Calculated properties

r²SCAN gives substitutional N on the C site at the Ti(0001)/4H-SiC(0001) interface (at a coverage of 3.05 × 10¹⁴ atoms cm⁻²) (remark: carriers limit the shift; an idealized interface; this method failed its lab check on Si and Ge) a ΔΦ_Bn (doped − undoped) of -0.40 eV.
r2SCAN with HSE06 band edges predicts that the AlP(001)–Na interface (remark: this method failed a lab check: a barrier's change between two contacts on one III–V crystal; this method failed a lab check: a barrier's change between two nitrides or other such compounds on Si or Ge) has an n-type Schottky barrier height of 0.83 eV and a p-type Schottky barrier height of 1.43 eV.
r2SCAN+rVV10 gives a PtO2(010)/Dy2O3(110) junction an interface separation energy of 1.06 J m⁻², a shortest nearest-neighbor distance across the interface of 1.45 Å and an interface dipole of 2.33 eV.
r2SCAN with HSE06 band edges gives the H-terminated diamond(111)–HfRh interface (remark: this method failed its lab check) an n-type Schottky barrier height of 4.33 eV and a p-type Schottky barrier height of 0.97 eV.